Calculated properties

## Mg_Ti in a-TiSi, mean across local environments, one per site
r2SCAN results
remark: not checked against measurements; a learned potential made the glass; sites were chosen for an easy hop of the host's atom
impurity–vacancy binding energy with a neighboring V_Ti (positive values mean attraction): 0.07 eV

## La_Ti in a-TiN, mean across local environments, one per site
r2SCAN results
remark: not checked against measurements; a learned potential made the glass; some hops differ from the host atom's; sites were chosen for an easy hop of the host's atom
impurity–vacancy binding energy with a neighboring V_Ti (positive values mean attraction): 1.25 eV
vacancy-mechanism activation energy referenced to Ti self-diffusion, ΔE_m − E_b with E_b positive for attraction: -1.88 eV

## La_Ti in a-Ti47N33O20, mean across local environments, one per site
r2SCAN results
remark: not checked against measurements; a learned potential made the glass; only 1 site gave a value; sites were chosen for an easy hop of the host's atom
impurity–vacancy binding energy with a neighboring V_Ti (positive values mean attraction): 0.84 eV
migration barrier into a neighboring Ti vacancy: 0.71 eV
vacancy-mechanism activation energy referenced to Ti self-diffusion, ΔE_m − E_b with E_b positive for attraction: -1.28 eV